Computed values

Zr12AgIn3 [P4/mmm, #123] by r2SCAN -> average QTAIM charge of Zr 0.52 e, average QTAIM charge of Ag -1.72 e, average QTAIM charge of In -1.50 e
FrCuF3 [I4/mcm] by r2SCAN -> average QTAIM charge of Fr 0.94 e, average QTAIM charge of Cu 1.35 e, average QTAIM charge of F -0.76 e
Zr2CoRu [P4/mmm, #123] by r2SCAN -> average QTAIM charge of Zr 1.45 e, average QTAIM charge of Co -1.11 e, average QTAIM charge of Ru -1.79 e
Na4ThMo4O16 [I4_1/a, #88] by r2SCAN -> average QTAIM charge of Na 0.90 e, average QTAIM charge of Th 2.90 e, average QTAIM charge of Mo 2.73 e, average QTAIM charge of O -1.09 e